Simulation summary

crystal  symmetry  method  result  lab value
BaSrInNbO6  F-43m  r²SCAN+rVV10  magnetic moment 0.00 μB/atom  -
chalcopyrite CuGaS2  -  r²SCAN  electronic permittivity by r2SCAN 7.41  electronic permittivity = 6.15 (chalcopyrite)
tetragonal BaAg2O2  I41/amd  HSE  calculated least direct gap 3.06 eV  -
tetragonal Sc4CoRu3  I4/mmm  r²SCAN  formation energy -0.50 eV/atom  -